Compound	Symmetry	Case	Functional	Result
Y3Ge7	Cmmm	(151) surface	r2SCAN meta-GGA	E_surf 0.70 J m-2
β-MoGe₂	-	-	r2SCAN meta-GGA	net spin moment 0.00 μ_B/atom